Calculated properties

A pair made of substitutional Sn and substitutional In in diamond cubic silicon (charge 0, spin 1/2, about C3v symmetry, nucleus: Si with 3 Si at 2.34 to 2.35 Å and 1 Sn at 2.52 Å, 2.52 Å from the atom with the most spin, mean of 3 alike) was studied in DFT-HSE06 (remark: the isotropic part lacks core polarization), where its ²⁹Si isotropic hyperfine coupling constant equals 3.21 MHz and its silicon-29 dipolar hyperfine coupling constant (A∥ − A_iso)/2 equals -3.65 MHz.